{"formula": "K4ZnCSe(11-20) slab", "sg": "R3m", "case": "11.1 Å film", "xc": "GGA-PBE", "surface energy [J/m2]": 0.2}